Simulation summary

At the r2SCAN ΔSCF on r2SCAN+rVV10 geometries level, an O atom (in C4H8O; bonded to C, and to Si of the surface) of reacted butanal (turned into C5H11O (with CH3 from the slab, on Si)) on a-SiO2 terminated by OSi(CH3)3 (2.1 nm⁻²) and OH (2.1 nm⁻²) (coverage 0.69 per nm²) (remark: its lab check passed, but had no case like this; one small patch, and a learned potential made the glass; the surface is metastable, as it has a lower form; other products may be lower) shows an O 1s core ionization energy (relative to the vacuum level of the surface with no adsorbate, calibrated using one experimental peak) of 536.54 eV, an O 1s core-level shift with respect to the substrate line of -1.04 eV, an O 1s core-level shift excluding final-state screening, relative to the same line of the substrate of -0.94 eV and a core-hole screening contribution to the O 1s BE shift relative to the substrate signal of -0.10 eV.

According to r2SCAN+rVV10, the etch step *ZnF2 + HF(g) → *ZnF2-F + H (on 1 O), where F is shared with Zn and Zn (HF splitting its H-F bond) on fluorinated wurtzite ZnO(0001) with 5.6 F per nm² in bridging sites (1.08 nm² cell) (remark: the polar slab has an unscreened field; charges from the smooth valence density) has a total Bader charge of the atoms that came from the gas (after the step, with any gaseous product gone) of -0.15 e.

According to DFT-r2SCAN, a Zn atom (bonded to 4 O; 2.33 Å from the defect) at an O vacancy holding two H (charge +2; as one H on metal and a hydroxyl; the missing O was bonded to 4 Zn; nearest metals Zn at 1.9 Å, Zn at 1.9 Å, Zn at 2.3 Å, Zn at 2.9 Å and Zn at 3.1 Å) in a-GaZnO (Ga:Zn = 1:5) (remark: not checked against measurements; a learned potential made the glass; without the cell's charged background, about 0.2 eV higher per unit of positive charge; with the core hole its sign may differ) has an initial-state ΔBE(Zn 1s) vs. the Zn mean in the defect-free film of -0.08 eV and an initial-state chemical shift of the Zn 1s XPS binding energy from the same atom's defect-free value of 0.24 eV.

According to rev-vdW-DF2, COH(a) → OH(a) + C(a), RuAl(110), Al/Ru termination has a TS C···O distance (bond cleavage) of 1.80 Å, a modulus of the imaginary harmonic frequency of the transition structure on a rigid slab of 341 cm^-1, a net QTAIM charge on the adsorbate in the transition state of -1.09 e and a ΔZPE‡ (forward) of -0.06 eV.

According to DD-PBE0 on HSE06 geometries, a pair made of N incorporated on the O sublattice and S incorporated on the O sublattice (N_O–S_O) in monoclinic HfO2 (charge 0, spin 1/2, on the O site with 4 Hf at a mean 2.20 Å and the O site with 3 Hf at a mean 2.08 Å, about C1 symmetry, nucleus: Hf with 5 O at 2.06 to 2.25 Å, 1 N at 2.18 Å and 1 S at 2.59 Å, 2.18 Å from the atom with the most spin) (remark: this charge is never the stable one) has an integrated spin magnetization in the atom's Voronoi volume of 0.001 electrons.

According to DFT-r2SCAN, Sr on Zr's site next to Ti on Zr's site in monoclinic ZrO2 [P21/c] (charge -2, atom: Sr with 7 O at 2.29 to 2.51 Å, part of the defect) has a net Bader charge on Sr in the ground state of 1.59 e.

At the RPBE on r2SCAN+rVV10 geometries level, one manganese atom on an unsupported 1H-MoSe2 monolayer with two neighbouring columns of selenium removed (remark: the same calculation in r2SCAN+rVV10 missed its lab check; the path didn't fully converge) shows an energy of the transition state for crossing the sheet, with the free atom as zero of -2.36 eV and a relative energy of the pass-through transition state (zero: adatom on pristine sheet) of -2.19 eV.

According to ωB97M-V//r2SCAN+rVV10, the reaction H* + H* → H2(g) (recombinative desorption; both atoms leave one Si atom) with both atoms from the first of two neighbouring top atoms that aren't dimerised (SiH-H and SiH-H) on H-terminated Si(001)-(2×1) under −1.5% biaxial strain (2.29 nm² cell) (remark: not checked against measurements) has an energy of reaction to the adsorbed products (desorption not included) of 2.04 eV.

At the PBEsol on r2SCAN geometries level, Na substituting for W in amorphous WSi2 (mean over sites) (remark: not checked against measurements; a learned potential made the glass; the glass settled further at some sites) shows a formation energy of the substitutional atom, bulk Na and W references of 2.17 eV.

According to DFT-HSE06, a pair made of Al incorporated on the Ga sublattice and Ca incorporated on the Ga sublattice (Al_Ga–Ca_Ga) in beta-Ga2O3 (charge +1, spin 1, on the Ga site with 6 O at a mean 2.00 Å and the Ga site with 6 O at a mean 2.00 Å, about C1 symmetry, nucleus: Ga with 6 O at 1.93 to 2.07 Å, 2.07 Å from the atom with the most spin) (remark: the isotropic part lacks core polarization) has a ⁶⁹Ga A-tensor eigenvalue of least magnitude of -21.4 MHz, an intermediate-magnitude principal value of the ⁶⁹Ga hyperfine tensor of -21.8 MHz and a largest-magnitude principal value of the ⁶⁹Ga hyperfine tensor of -22.5 MHz.

At the binary-encounter-Bethe (BEB) theory on G0W0 levels//ωB97X-D3(BJ) level, gaseous MoOCl(OEt) (name: chloro(ethoxo)oxomolybdenum) (remark: not checked against measurements) shows a kiz (Maxwellian, Te = 2 eV) of 3.9e-16 m³/s, a kiz (Maxwellian, Te = 3 eV) of 3.3e-15 m³/s, a kiz (Maxwellian, Te = 5 eV) of 2.2e-14 m³/s and a kiz (Maxwellian, Te = 10 eV) of 1.2e-13 m³/s.

At the HSE06 on r2SCAN geometries level, an In atom (bonded to 6 O at 2.07 to 2.55 Å) in amorphous In-Ga oxide (In:Ga = 2:1) (defect-free, quenched sample 7) (remark: such values missed their lab check, which had only other elements; a learned potential made the glass) shows a C_Q (e²qQ/h) of ¹¹⁵In of -296 MHz.

According to binary-encounter-Bethe (BEB) theory on G0W0 levels//ωB97X-D3(BJ), gaseous SiCl3(OSiH3) (name: trichloro(siloxy)silane) (remark: not checked against measurements) has a total electron ionization cross section at 100 eV of 17.1 Å², a total electron ionization cross section at 200 eV of 13.3 Å², a total electron ionization cross section at 500 eV of 7.68 Å² and a total electron ionization cross section at 1000 eV of 4.61 Å².

At the HISS level, a pair made of Cd incorporated on the Ga sublattice and Mg incorporated on the Ga sublattice (Cd_Ga–Mg_Ga) in alpha-GaN (net spin 2 μB at charge 0 and 1 μB at charge -1) (remark: such barriers missed their lab check, and real ones can be far lower) shows a nonradiative hole capture barrier in the Marcus approximation, charge state -1 before capture of 0.00 eV.

According to r2SCAN+rVV10, a free-standing (001) film of 6 cation layers cut from polar orthorhombic (Pca21) Hf0.5Zr0.5O2 (polar axis c, Hf and Zr in alternate planes, 1×2 cell, with 2 × (OH⁻ added on the positive face and H⁺ added on the negative face), doped with 2 Ga for Hf and 1 O vacancy per 53 Å² cell, dopants in the middle layers) (remark: not checked against measurements; the doped film is only metastable; includes a lasting rearrangement of the host) has a mean Ga ECoN of 4.45, an average Ga bond length of 1.938 Å, an average atoms-in-molecules (AIM) charge on gallium of 1.94 e, a nearest-neighbor Ga–Ga distance of 3.40 Å, a min. V_O–Ga spacing of 2.27 Å and an average change in host bond vectors far from the dopant sites of 0.14 Å.

According to ωB97X-D3(BJ), gaseous Rh(cyclo[C(CHCH3)CHCHCHCH])(CO)2 has a dipole moment μ of 2.26 D.

At the RPBE-D3//r2SCAN+rVV10 level, Si(OEt)4 adsorbed on bare β-Si3N4(0001) (coverage 0.67 per nm², intact) (remark: not checked against measurements; partly dissociated, with a bond stretched by over 18%; the surface is metastable, as it has a lower form) shows an electronic adsorption energy ΔE_ads, exothermic negative of -4.53 eV.

According to r2SCAN-D4//rev-vdW-DF2, solid Fe3(CO)9Te2 (molecular crystal, space group P-1, 2 formula units per primitive cell) (remark: the same calculation in rev-vdW-DF2 missed its lab check on differences between like compounds) has a ΔE_sub (static, no vibrations) of 117.9 kJ/mol, a latent heat of sublimation at 298 K of 113.7 kJ/mol and a DFT-D4 dispersion term in the electronic sublimation energy of 82.0 kJ/mol.

At the ωB97M-V/SMD//B3LYP-D4 level, the first intermediate in the aqueous cleavage of the Si-C bond of SiF3-C(SiH3)3 (a cluster model of SiC or SiCO) by F⁻ (3 further explicit waters, etchant at 1 mol/L, associative path; at this point: adduct) shows a Si-C WBO (bond to leaving group) of 0.72, a partial charge on the central Si from IAO population analysis of 1.93 e and an IAO charge q(C) of the leaving atom of -1.45 e.

At the DFT-r2SCAN level, an O atom (bonded to 2 In and 1 Ga; 2.74 Å from the defect) at two interstitial H from a split H2 (charge 0; as one H on metal and a hydroxyl; the metals nearest to either H are In at 1.9 Å, In at 2.0 Å, In at 2.5 Å, In at 2.6 Å and In at 2.7 Å) in a-InGaZnO (In:Ga:Zn = 10:1:1) (remark: not checked against measurements; a learned potential made the glass; with the core hole its sign may differ) shows an initial-state ΔBE(O 1s) vs. the O mean in the defect-free film of 0.17 eV and an initial-state chemical shift of the O 1s XPS binding energy from the same atom's defect-free value of -0.12 eV.

According to RPBE//rev-vdW-DF2, Al(N(CH3)2)F adsorbed on Al-terminated D023-ZrAl3(110) (remark: the same calculation in rev-vdW-DF2 missed its lab check) has a formation energy (reference states: Al(s), CH4(g), NH3(g), HF(g), H2(g)) of -0.24 eV.

At the DFT-r2SCAN level, Sb on a Si site at the Si-terminated NiSi2(111)/Ti-terminated TiN(111) coincidence interface (substituting for Si 2.6 Å from the interface plane, one solute atom per 0.88 nm², matched at 7:12 surface cells, rotated by 10.9°, TiN strained by -2.8% and -2.8%) (remark: not checked against measurements; an idealized interface, with no sites tried inside the TiN) shows an E_seg relative to a substitutional site in bulk NiSi2 (negative if bound) of -0.51 eV.

According to rev-vdW-DF2, the reaction Ru(acac)2(CO)2* → Ru(CH3C(O)CHC(CH2)O)(acac)(CO)2* + H* on Ru(0001) precovered with 4.4 C2H5 per nm² (1.59 nm² cell, acac: acetylacetonate) (remark: this method missed its lab check on clean surfaces' barriers; the layer rearranges into a higher form than its reference, and a lower one may exist; the search may have missed a lower arrangement of the layer) has an activation energy (Ea) relative to the adsorbed reactant state of 0.00 eV and a change in transition-state energy from the clean surface, with both energies relative to the gas of 1.42 eV.

At the rev-vdW-DF2 level, SiH3 adsorbed on the Si-precovered (13.7 nm⁻²), Co/Si-terminated (100) surface of CoSi (1.17 nm² cell) shows a shortest Si-Si bond length at the adsorbate/surface interface of 2.35 Å and a d(Si–H) in the adsorbate of 1.49 Å.

At the r2SCAN with a full core hole level, an O atom (neighbours Ga at 1.88 Å (which has 4 O), Ga at 1.95 Å (5 O), In at 2.09 Å (5 O)) in a-InGaO (In:Ga = 1:1) (defect-free, quenched sample 5, 1 eV broadening, energy scale calibrated to ZnO's measured peak) (remark: not checked against measurements; a learned potential made the glass) shows an O K-edge absorption cross section at the 1st of 3 peaks of 1.36 Mb, an O K-edge XAS intensity at the top of peak 2 of 3 (as a cross section) of 0.58 Mb and an O K-edge XANES peak cross-section (peak 3 of 3) of 0.63 Mb.

At the r2SCAN+rVV10//rev-vdW-DF2 level, the reaction SiH3Cl* → SiH2Cl* + H* on Si-terminated C54-TiSi2(111) precovered with 3.9 (Cp) per nm² (1.82 nm² cell) (remark: the same calculation in rev-vdW-DF2 missed its lab check on clean surfaces' barriers; the layer has a lower arrangement that the search missed; the barrier may be too high, as the path starts above the reactants' lowest state; the path may rise further; only an estimate, as no saddle converged) shows an activation energy (Ea) relative to the adsorbed reactant state of 1.12 eV and an ETS − E(gas-phase reactant) of 0.70 eV.

According to PBEsol ΔSCF on r2SCAN+rVV10 geometries, a C atom (in C2H6Ga; bonded to 3 H and Ga; one of 2 alike) of reacted GaMe3 (split into C2H6Ga (on C) and CH3 (on Si)) on bare (11-20) face of 4H-SiC (coverage 0.93 per nm²) (remark: its lab check passed, but had no case like this; other products may be lower) has a C 1s core ionization energy (relative to the vacuum level of the surface with no adsorbate, calibrated using one experimental peak) of 289.07 eV and a C 1s core-level shift with respect to the substrate line of 0.97 eV.

At the PBEsol on HSE06 geometries level, a pair made of Ca incorporated on the Al sublattice and Zn incorporated on the Al sublattice (Ca_Al–Zn_Al) in alpha-Al2O3 (charge -1, spin 1/2, about C1 symmetry, nucleus: Zn with 5 O at 1.90 to 2.25 Å, part of the defect, 2.33 Å from the atom with the most spin) shows a ⁶⁷Zn quadrupolar coupling constant CQ of 19.1 MHz and an integrated spin magnetization in the atom's Voronoi volume of 0.040 electrons.

According to DFT-PBEsol, a CuInP2S6-type monolayer of CuLaP2S6 (uniform polarization reversal at fixed lattice) (remark: not checked against measurements) has an Eb for polarization reversal of 214.40 meV per 10-atom cell.

At the ωB97X-D3(BJ) level, gaseous Ge(Me-amd)2⁺ (doublet, cation of: bis(N,N'-dimethylacetamidinato)germanium) shows a shortest centre–ligand Ge–N bond distance of 1.906 Å, a longest center-to-ligand Ge–N distance of 2.024 Å, a smallest angle subtended at germanium by two bonded nitrogen atoms of 67 ° and a θ_max(N–Ge–N) of 161 °.

At the r2SCAN+rVV10 level, the band of the symmetric Mo-F stretch of F bonded to three Mo (one mode per cell) at the reacting site before the step F* + SiMe3* → SiMe3F (earlier: SiMe3F dissociates at its bond to F) on bare Mo(110) (1.1 nm² cell) shows an average interatomic distance in the bonds that stretch of 2.185 Å and a Cartesian interatomic force constant along the bond of 5.6 eV/Å².

At the DFT-PBEsol level, Ge diffusion along the coincidence interface of Cu(111) with Si-terminated 3C-SiC(111) (matched at 13:9 surface cells, rotated by 13.9°, SiC strained by -1.4% and -1.4%) (remark: the same calculation in r2SCAN missed its lab check; an idealized interface) shows an energy of substitutional Ge above the most favourable Ge configuration there of 0.00 eV and an energy difference between the substitutional Ge–vacancy pair on Cu sites and the most stable state of Ge there of 1.01 eV.